* gaseous CoCp(C4H6)⁻, doublet, rearranged, anion of: (butadiene)(cyclopentadienyl)cobalt: ωB97X-D3(BJ) (remark: a ground state's spin is unsure) zero point energy (ZPE) 4.573 eV
* gaseous SeH(NEt2)⁺, doublet, cation of: (diethylamido)hydridoselenium: ωB97X-D3(BJ) (remark: the ion is at best metastable) zero point energy (ZPE) 4.039 eV
* gaseous PdCl2(cod)⁺, doublet, cation of: dichloro(1,5-cyclooctadiene)palladium: ωB97X-D3(BJ) zero point energy (ZPE) 5.120 eV
* gaseous MgCp(OSiMe3)⁺, doublet, rearranged, cation of: (cyclopentadienyl)(trimethylsiloxo)magnesium: ωB97X-D3(BJ) zero point energy (ZPE) 5.372 eV
* gaseous NbCl4(OiPr)⁺, doublet, cation of: tetrachloro(isopropoxo)niobium: ωB97X-D3(BJ) (remark: the ion is at best metastable) zero point energy (ZPE) 2.839 eV
* gaseous ScCl2(NMe2), name: dichloro(dimethylamido)scandium: ωB97X-D3(BJ) zero point energy (ZPE) 2.304 eV
* gaseous YCl3(py), name: trichloro(pyridine)yttrium: ωB97X-D3(BJ) zero point energy (ZPE) 2.581 eV
* gaseous Ni(allyl)(hfac)⁻, doublet, anion of: (allyl)(hexafluoroacetylacetonato)nickel: ωB97X-D3(BJ) zero point energy (ZPE) 3.704 eV
* gaseous MgCp(NEt2)⁻, doublet, anion of: (cyclopentadienyl)(diethylamido)magnesium: ωB97X-D3(BJ) (remark: the ion is at best metastable) zero point energy (ZPE) 6.012 eV